Simulation summary

Crystal & Symmetry & System & Functional & Remark & Result \\
\hline
Si_Ni substitutional defect at the (101) twin boundary of MnP-type NiSi & - & 0.99 solute atoms per nm² & r2SCAN & not checked against measurements; a lower structure may exist & segregation energy relative to the equivalent site in bulk NiSi (negative if bound), most stable site -1.86 eV \\
Cr-doped wurtzite AlN with Cr on 4.17% of cation sites & - & stress-free, one quasi-random Al46Cr2N48 cell, uniform polarization reversal through the layered hexagonal structure & r2SCAN+rVV10 & - & mean anion shift relative to the cation sublattice 1.161 angstrom; effective charge per anion over the polarization reversal path -2.98 e \\
3C-SiC & F-43m & Pd on Si's site & r2SCAN with HSE06 band edges & less sure for a partly filled d or f shell & (+2/+1) defect level above the top of the valence band 0.74 eV; (+2/+1) defect level below the bottom of the conduction band 1.49 eV; (+1/0) defect level above the top of the valence band 1.23 eV; (+1/0) defect level below the bottom of the conduction band 1.00 eV; (0/-1) defect level above the top of the valence band 1.75 eV; (0/-1) defect level below the bottom of the conduction band 0.47 eV \\
amorphous phase of In-Ga-Zn-O with 5:1:6 cation stoichiometry & - & O atom (of those within 4 Å) whose 1s level changes most at an O vacancy (charge +2) & r2SCAN with half a core hole & such values missed their lab check; a learned potential made the glass; some sites aren't minima in HSE06; some sites include a lasting rearrangement of the glass & ⟨ΔE_centroid⟩ (O K-edge XAS, same atom with defect minus without, mean over 16 sites) -0.16 eV; lowest value over 16 sites of the oxygen K-edge X-ray absorption centroid shift, referenced to the same atom without the defect -0.55 eV; O K-edge absorption centroid shift relative to the same atom without the defect, maximum over 16 sites 0.27 eV; O K-edge XAS centroid shift std. dev. (1σ, 16 sites) 0.23 eV \\